First-principles data

perovskite (SrTiO3)_8 containing 6 Sr-site Ca and 6 Ti-site Zr, one SQS supercell relaxed to zero stress, P1 symmetry, pseudocubic a ≤ b ≤ c / PBEsol on r2SCAN+rVV10 geometries (remark: not checked against measurements) / site-averaged aa component of the O Born effective charge tensor -2.79 e / mean Born effective charge Z*_bb of O -2.82 e / mean Born effective charge Z*_cc of O -2.75 e
OH- and H-passivated Si(100)-2×1 (one of each per dimer, OH lining one side of the row and H the other), surface Si atom (bonded to H and 2 Si, and to C of the adsorbate; 1.4 Å below the adsorbate-free surface's top heavy atom) beside reacted HCHO (inserted into a surface Si-Si bond), at a coverage of 0.85/nm² / HSE06 ΔSCF on r2SCAN+rVV10 geometries (remark: the surface is metastable, as it has a lower form; other products may be lower) / BE(Si 2p3/2) relative to E_vac of the surface prior to adsorption (single-line experimental calibration) 104.11 eV / silicon 2p3/2 core-electron binding energy shift (ΔCEBE) from the same level in the substrate 0.43 eV
the aqueous cleavage of the Si-O bond of SiF-O at a corner of the prism Si6O9, on the edge between its two triangles, whose other corners bear H (a cluster model of SiO2) by F⁻, 3 further explicit waters, etchant at 1 mol/L, associative path / ωB97M-V/C-PCM//B3LYP-D4 (remark: this method missed its lab check) / free energy of activation ΔG_act (25 °C, max. rise from reactants or any prior minimum) 52.2 kJ/mol / decadic logarithm of the Eyring–Polanyi rate per bond in s⁻¹ at 25 °C with etchant at 1 mol dm⁻³ 3.6
hydroxylated (-111) face of monoclinic-phase HfO2 bearing 2.3 terminal and 2.3 bridging OH groups per square nanometer, C atom (in C6H16HfN2; bonded to 3 H and N; C-N 1.47 Å) of the adsorbed product of the step O-H* + O-Hf(NEtMe)3* → (O)2Hf(NEtMe)2* + HNEtMe (earlier: Hf(NEtMe)4 binds at O-H and loses NEtMe as HNEtMe), at a coverage of 0.76/nm² / PBEsol ΔSCF on r2SCAN+rVV10 geometries (remark: not checked against measurements; the product may have lower forms) / C 1s CLS referenced to C bonded to 3 H and N in free Hf(NMeEt)4, average of 4 like atoms -1.03 eV
monoclinic zirconium(IV) oxide (P2_1/c), Y-Ta pair (Y_Zr–Ta_Zr), charge -1, spin 1/2, about C1 symmetry, nucleus: Zr with 7 O at 2.07 to 2.26 Å, 3.46 Å from the atom with the most spin / PBEsol on HSE06 geometries / atomic spin population (Voronoi partitioning) 0.032 electrons
unsupported 6-cation-layer (100) slab cleaved from ferroelectric o-ZrO2 (Pca21), polar axis c, 1×2 cell, bare, 1 Al for Zr and 1 F for O per 51 Å² cell, dopants in the outermost cation layer / r2SCAN+rVV10 (remark: not checked against measurements; the doped film is only metastable; the k-mesh can miss a band edge) / ionization energy of the surface near the dopants 8.38 eV / ionization energy at the surface far from the dopants 7.59 eV / electron affinity χ on the dopant side 4.36 eV / electron affinity χ on the far side of the film 3.57 eV / calculated energy band gap (counting any surface states) 4.0 eV
AlTi2C (P6_3/mmc), vanadium diffusing by the vacancy mechanism, from substitutional V on the Al sublattice plus an Al vacancy, the most stable pair having V on an Ti site / optB86b-vdW on r2SCAN geometries (remark: not checked against measurements; the host rearranges differently round the pair and the lone vacancy) / vacancy–solute binding energy, positive for attraction 0.40 eV
hafnium(IV) silicate (HfSiO4) (I4_1/amd), N atom occupying an O lattice site (N_O), net magnetization 2 μB (q = +3), 1 μB (q = +2), metastable geometry for q = +2 / HISS (remark: one charge is never the lowest (negative U); the same atoms are lower as another defect; the spin is unsure; such values missed their lab check) / vertical emission energy for radiative capture of an electron by the defect in charge state +3 3.84 eV / vertical electron photoionization energy of the defect in charge state +2 7.79 eV / vertical photoluminescence energy for hole capture at charge +2 0.41 eV / vertical photoionization energy for hole emission from charge state +3 4.36 eV
InAl3P4 (P-43m), interstitial Pt, an ordered alloy, with the pure elements as reservoirs / HSE06 (remark: a lower state may be missing; a hybrid suits this metal reservoir poorly; not checked against measurements) / defect formation energy at mid-gap 1.10 eV / preferred defect charge q with the electron chemical potential at mid-gap 0.00 e / E_f(q = +2, E_F = E_VBM) 0.39 eV / E_f(q = +1, E_F = E_VBM) 0.47 eV / E_f(q = 0, E_F = E_VBM) 1.10 eV
(0001) surface of α-quartz SiO2 bearing 9.7 geminal silanols per nm², band of the bend of OH bonded to Si (mixed with the symmetric Si-O stretch of OH bonded to Si; the lower in wavenumber of 2 such; one mode per cell) at the reacting site after the step O-H* + HfCl4 → O-HfCl3* + HCl, slab model with a cell area of 1.4 nm² / r2SCAN+rVV10 (remark: such values missed their lab check in r2SCAN+rVV10; the product may have lower forms; less sure, as it couples to atoms that were held) / harmonic wavenumber 857 cm-1
amorphous In-Ga-Zn oxide (In:Ga:Zn = 3:1:1), O atom (bonded to 4 In; 2.97 Å from the defect) at interstitial H (charge -1; as a hydroxyl; nearest metals Zn at 2.5 Å, In at 2.6 Å, In at 2.6 Å, Ga at 2.6 Å and In at 2.9 Å) / LAK on r2SCAN geometries (remark: such values missed their lab check; a learned potential made the glass; metals trap two of the electrons, and in HSE06 such forms are almost never as stable as charge +1; includes a lasting rearrangement of the glass) / ¹⁷O quadrupolar coupling constant C_Q 2.13 MHz
clean TiN(100), C atom (in C4H13N2Si; bonded to 3 H and N; one of 4 alike) of the adsorbed product of the step SiH(NMe2)3 → SiH(NMe2)2* + NMe2*, at a coverage of 0.86/nm² / r2SCAN ΔSCF on r2SCAN+rVV10 geometries (remark: not checked against measurements; the program warned about the relaxation's electronic state; the product may have lower forms; the hole is probably overscreened in this small cell; a charge-transfer final state, so the main line may lie higher) / chemical shift ΔE_b of the C 1s core level, vacuum-referenced by adding the adsorbate-free surface's work function, relative to C bound to 3 H and N in an isolated HSi(NMe2)3 molecule -1.56 eV / final-state (screening) part of the C 1s shift (relative to C bonded to 3 H and N in gaseous SiH(NMe2)3, after adding the adsorbate-free surface's work function) -1.26 eV
Al4Sb3As (P-43m), C interstitial (C_i), ordered alloy, elemental reference states for all atomic chemical potentials / r2SCAN+rVV10 with HSE06 band edges (remark: a lower state may be missing; not checked against measurements) / defect formation energy at mid-gap 3.89 eV / preferred defect charge q with the electron chemical potential at mid-gap 0.00 e
ZrB2 (P6/mmm), La on Zr's site / RPBE on r2SCAN geometries (remark: not checked against measurements; may not be converged with the cell's size) / heat of solution of lanthanum (references: bulk La and bulk Zr) 4.06 eV
HBr/SnO2(110) (rutile, 4.7 molecules nm⁻² adsorbed on the clean surface), removal of one surface atom as SnBr4(g), in-plane supercell area: 1.29 nm2 / RPBE//r2SCAN+rVV10 (remark: not checked against measurements; an upper bound; sensitive to the slab's thickness) / ΔE_rem (minimum over sites found, any ligands supplied by the surface) 1.23 eV
bare (10-10) β-Si3N4, surface Si atom (bonded to 3 N and H; 0.3 Å above the adsorbate-free surface's top heavy atom) beside intact adsorbed ZnEt2, at a coverage of 0.76/nm² / HSE06 ΔSCF on r2SCAN+rVV10 geometries (remark: its lab check passed, but had no case like this; at best metastable, as a reacted form is lower) / BE(Si 2p3/2) relative to E_vac of the surface prior to adsorption (single-line experimental calibration) 107.53 eV / silicon 2p3/2 core-electron binding energy shift (ΔCEBE) from the same level in the substrate 0.09 eV
clean InAs(110), reaction PH2C(CH3)3(g) → PHC(CH3)3* + H* (dissociative adsorption; PHC(CH3)3 goes to the In atom and H to the As atom) at two bonded surface atoms (bare In and bare As), 1.57 nm² cell / r2SCAN+rVV10 / ΔZPE‡ (transition state minus adsorbed state) -0.12 eV / ΔE_ZPE of the TS with respect to the separated reactants -0.10 eV / zero-point vibrational energy (ZPVE) correction to the adsorption energy of the reactant before it reacts 0.02 eV / ZPE contribution to the overall reaction energy, from the separated reactants to the product -0.03 eV
an O vacancy near the interface of amorphous ZrO2 on amorphous SiO2, 2.7 Å into the amorphous SiO2 from interface 2, at a site bonded to 2 Si / r2SCAN (remark: one site in one model; a metastable level in HSE06; not converged with the cell's size; the same calculation in HSE06 missed its lab check) / (+2/+1) charge transition level above the a-ZrO2 VBM 2.66 eV / (+1/0) charge transition level above the a-ZrO2 VBM 1.65 eV
Si4O5N2 layer on Si(001), Si dangling bond (backed by three Si, a centre of the Pb family) with B in place of the Si near the interface, distance from interface 1 into the Si: 0.9 Å / TASK (remark: one site in one model; the same calculation in HSE06 missed its lab check) / thermodynamic charge-state transition energy (0/-1) from the top of the silicon valence band 0.53 eV
C2H6 on Al-terminated NiAl(100) / r2SCAN+rVV10//rev-vdW-DF2 (remark: the same calculation in rev-vdW-DF2 missed its lab check) / adsorption energy (negative values indicate binding) -0.18 eV / formation energy referenced to gas-phase CH4 and H2 0.62 eV
interstitial Si near the interface of HfO2/SiO2 on Si(001), 1.3 Å into the amorphous HfO2 from interface 2, the first interface of SiO2 with HfO2, bonded to 1 Hf + 3 O at charge +2, bonded to 3 O + 1 Si at charge 0 / TASK (remark: one site in one model; shallow levels aren't counted; includes a wider rearrangement of the stack; its depth differs with its charge) / charge state of lowest formation energy with E_F at the silicon valence band edge 2 e / equilibrium charge state at E_F = E_C in Si 0.00 e
bare Ru(0001), one impact of a neutral 25 eV Ar atom, incident along the normal, on a line that passes 0.77 Å from Ru at the top and 1.30 Å from Ru 2.0 Å below the top, slab at 0 K, depths below the host's highest atom, negative above it / r2SCAN molecular dynamics (remark: one trajectory, not a mean) / instantaneous penetration depth of the projectile at 1.2 fs -4.02 Å / instantaneous penetration depth of the projectile at 7.1 fs -3.37 Å / instantaneous penetration depth of the projectile at 13 fs -2.72 Å / instantaneous penetration depth of the projectile at 19 fs -2.07 Å / instantaneous penetration depth of the projectile at 25.5 fs -1.43 Å / instantaneous penetration depth of the projectile at 28.6 fs -1.22 Å
Ga-Zn-O in the amorphous phase (Ga:Zn at. ratio 2:1), O atom (bonded to 3 Ga and 1 Zn; 2.94 Å from the defect) at interstitial H (charge +1; as a hydroxyl; nearest metals Zn at 2.4 Å, Ga at 2.4 Å, Ga at 2.5 Å, Zn at 2.6 Å and Ga at 2.7 Å) / LAK on r2SCAN geometries (remark: such values missed their lab check; a learned potential made the glass) / ¹⁷O quadrupolar coupling constant C_Q 3.87 MHz
TaF adsorbed on the Al-terminated Al3Ta(110) surface pre-covered by 9.3 C nm⁻², periodic surface cell of 1.4 square nanometres / optB88-vdW//rev-vdW-DF2 (remark: the same calculation in rev-vdW-DF2 missed its lab check on clean surfaces; the surface itself rearranges; the layer rearranges into a lower form than its reference; an adsorbed state may be short-lived; the layer has a lower arrangement that the search missed; the search may have missed a lower arrangement of the layer; may include a further rebuilding of the surface) / formation energy relative to Ta(s), HF(g) and H2(g) -2.47 eV / change in E_ads with respect to the pristine surface (positive = less strongly bound) -2.20 eV
clean AlN(10-10), reaction TiCl4 → TiCl3* + Cl* (dissociative adsorption), 0.93 nm² simulation cell / r2SCAN+rVV10 (remark: not checked against measurements; other bonds change too; that state lies past the path's highest saddle) / ΔE_ads before reaction (negative if bound) -3.86 eV
HBr adsorbed on Ge(111), with one H on each top Ge atom, coverage 0.80 per nm², intact / RPBE-D3//r2SCAN+rVV10 (remark: not checked against measurements) / E_ads (negative for stable adsorption) -0.17 eV
aqueous conversion of [Sn(NH2OH)2(H2O)2]²⁺ (distorted seesaw, singlet, ligand bound by 2 O on N, protonated at amine N ×2) to [Sn(NH2OH)2(H2O)3]²⁺ (square pyramidal, singlet, ligand bound by 2 O on N, protonated at amine N ×2), balanced by liquid water; ligand, in any protonation state: hydroxylamine / ωB97M-V/SMD//B3LYP-D4 with no outer waters (remark: not checked against measurements) / standard Gibbs energy change (ΔG°, 25 °C) 4.3 kJ/mol
Rh(Me-amd)(CO)2 adsorbed on Rh(111) precovered with 10.2 Si per nm², 1.57 nm² cell, Me-amd: N,N'-dimethylacetamidinate / rev-vdW-DF2 (remark: the surface itself rearranges) / Bader net charge Q_ads -0.92 e / ΔWF on adsorption -1.06 eV / highest harmonic vibrational frequency of the adsorbate 3065 cm-1
single iridium adatom at the B-type step edge, with its triangular microfacet, on platinum (111) / RPBE (remark: the same calculation in r2SCAN+rVV10 missed its lab check on barriers; functionals disagree on its spin) / hop barrier on the terrace at the top of the step 0.291 eV / migration barrier along the step bottom, by hopping 0.675 eV / E_a for step descent by hopping (initial state at the upper step edge) 0.721 eV / Ehrlich-Schwoebel (ES) barrier, hopping mechanism, as descent saddle minus terrace saddle 0.130 eV / energy barrier for an adatom at the upper step edge to descend by exchange with a step-edge atom 0.454 eV / Schwoebel barrier for exchange at the step edge (descent saddle less terrace saddle) -0.137 eV
cleavage of the Sn-N bond by aqueous F⁻ in the SnF3-NHSn(OH)3 cluster model of an oxidized Sn nitride surface, plus 3 explicit H2O, etchant conc. 1 M, route beginning with attachment of the incoming group to the metal / r2SCAN-D4/SMD//B3LYP-D4 (remark: this method missed its lab check; the change with temperature is unreliable; a lower path may exist; the metal has fewer neighbors than in many solids, so may react far more easily than its film; the metal may hold too few waters; ωB97M-V's barriers on metals are below measured ones; forms with a further bridge, which can be much lower, were left out) / decadic logarithm of the Eyring–Polanyi rate per bond in s⁻¹ at 80 °C with etchant at 1 mol dm⁻³ -3.6
wurtzite gallium mononitride (P6_3mc), vacancy-P pair (Vac_Ga–P_N), μ_tot(q = -1) = 0 μB, μ_tot(q = -2) = 1 μB / r2SCAN (remark: the same atoms are lower as another defect; such values missed their lab check) / spectral width of the emission at T = 0 K (h⁺ capture, initial q = -2) 0.30 eV
amorphous InGaZnO4, O atom (bonded to 2 In and 2 Zn; 2.78 Å from the defect) at an O vacancy with one H 2.3 Å away (charge -1; as H on metal; the missing O was bonded to 1 In and 2 Ga; the metals nearest to the vacant site are Ga at 1.5 Å, Zn at 1.6 Å, Zn at 2.3 Å, Ga at 2.5 Å and Ga at 3.0 Å) / r2SCAN (remark: such values missed their lab check; a learned potential made the glass; metals trap two of the electrons, and in HSE06 such forms are almost never as stable as charge +1) / ¹⁷O quadrupolar coupling constant C_Q 2.26 MHz / quadrupolar asymmetry parameter η_Q 0.59